Calculated properties

HSE06 gives KLuO2 in P6_3/mmc (under 10 GPa pressure) a C33 of 214.6 GPa, a C44 of 54.29 GPa, a Poisson's ratio (Voigt–Reuss–Hill average) of 0.270, a longitudinal wave velocity of the polycrystalline aggregate of 5.605 km/s, an isotropic aggregate V_S of 3.144 km/s and a θ_D^el of 430.8 K.